Calculated properties

Task: estimate the rev-vdW-DF2 result for dissociation of adsorbed BH$_{2}$OC(CH$_{3}$)(CHC(CH$_{3}$)(O)) into acac* and BH$_{2}$* on Mo(111) (acac: acetylacetonate) (remark: this method missed its lab check; a lower, chelated state may have been missed).
Answer: activation energy from the adsorbed reactant 0.25 eV

Task: estimate the r²SCAN+rVV10//rev-vdW-DF2 result for AlH(CH$_{3}$)$_{2}$* ⟶ AlH(CH$_{3}$)* + CH$_{3}$* on Al/Sc-terminated Al$_{3}$Sc(111) with a prior CH$_{3}$ areal density of 8.6 per nm² (surface cell area 1.16 nm²) (remark: the same calculation in rev-vdW-DF2 missed its lab check on clean surfaces' barriers).
Answer: activation energy from the adsorbed reactant 1.33 eV and transition-state energy referenced to the vapor-phase reactant 0.73 eV

Q: What does optB88-vdW//rev-vdW-DF2 give for the reaction MoH2(cyclo[CCHCHCHCH])(Cp)* → MoH2(Cp)* + cyclo[CCHCHCHCH]* on Si-terminated hexagonal MoSi2(10-11) (remark: the same calculation in rev-vdW-DF2 missed its lab check)?
A: The activation energy from the adsorbed reactant is 0.26 eV.

Task: estimate the rev-vdW-DF2 result for the reaction cyclo[CH(Si)CHCHCHCH]* → (Cp)* + Si* on Si-terminated Mo5Si3(110) (remark: this method missed its lab check).
Answer: activation energy from the adsorbed reactant 0.90 eV

Task: estimate the RPBE//rev-vdW-DF2 result for CHOH* dissociation to COH* + H* over Si-terminated HfSi(210) (lattice constants b < c < a).
Answer: activation energy from the adsorbed reactant 1.19 eV

Task: estimate the rev-vdW-DF2 result for CH$_{3}$CH$_{2}$I(ads) → CH$_{2}$CH$_{2}$I(ads) + H(ads) on Ru(0001) with 1.3 nm⁻² of preadsorbed 2,3-dimethylbutadiene (1.59 nm² cell, dmbd: 2,3-dimethylbutadiene) (remark: this method missed its lab check on clean surfaces' barriers; a reactant or product has no intact minimum; further bonds break past the saddle).
Answer: activation energy from the adsorbed reactant 0.14 eV

Q: What does rev-vdW-DF2 give for the reaction Si3H8* → SiH3SiH2* + SiH3* on Ni/Si-terminated NiSi(111) precovered with 1.9 dmap per nm² (1.54 nm² cell, dmap: 1-dimethylamino-2-propoxide) (remark: this method missed its lab check on clean surfaces' barriers; an adsorbed state may be short-lived; it may split as it lands; the layer has a lower arrangement that the search missed; getting through the layer probably has a higher barrier; only an estimate, as no saddle converged)?
A: The activation energy from the adsorbed reactant is 0.57 eV.

Q: What does r²SCAN+rVV10//rev-vdW-DF2 give for the reaction SiH3OC(CH3)(CHC(CH3)(O))* → SiH2OC(CH3)(CHC(CH3)(O))* + H* on Ir(100) (remark: the same calculation in rev-vdW-DF2 missed its lab check; a lower, chelated state may have been missed; it probably has a faster way to split; the saddle is mainly another motion than the bond's breaking)?
A: The activation energy from the adsorbed reactant is 0.08 eV.